| Crystal | System | Method | Remark | Result |
|---|---|---|---|---|
| N on Si's site near the interface of pseudomorphic Si0.75Ge0.25 on Si(001) | 0.3 Å into Si₀.₇₅Ge₀.₂₅ from interface 1, local environment 1 Ge + 3 Si | TASK | one site in one model; one charge is only metastable; the same calculation in HSE06 missed its lab check | transition level above valence band of Si0.75Ge0.25 (+1/0) -0.19 eV |
| interstitial O at the interface between SiO₂ and Si₀.₇₅Ge₀.₂₅(001) strained to the Si lattice | 1.7 Å into the Si₀.₇₅Ge₀.₂₅ from interface 1, 3 Si neighbours at charge +2, 2 Si at charge 0 | HSE06 hybrid DFT | one site in one model; one charge is only metastable; its rebonding leaves an atom further out short of a bond; this method missed its lab check | transition level above valence band of Si0.75Ge0.25 (+1/0) -1.34 eV; transition level below conduction band of Si0.75Ge0.25 (+1/0) 2.25 eV; transition level above valence band of amorphous SiO2 (+1/0) 2.40 eV; transition level below conduction band of amorphous SiO2 (+1/0) 5.07 eV |